Computed values

compound; space group; case; functional; surface energy [J/m2]
CuPt-type InGaAs2 (11-20) surface; -; d_slab = 6.2 Å; PET-OMAD-S (machine-learned potential); 0.6
K4BePAs (11-20) surface; R3m, no. 160; d_slab = 11.3 Å; DFT-PBE; 0.3